* RbTlAgF6 (space group C2): r2SCAN μ_0M 0.065 T
* Sc2Ga3Al (space group Fmmm): r2SCAN compression modulus 90 GPa